{"formula": "SmMo6S8", "sg": "R-3", "case": "(11-20) surface, ending in half a plane of S over half a plane of S and Mo", "xc": "r²SCAN", "surface energy [J/m2]": 0.59}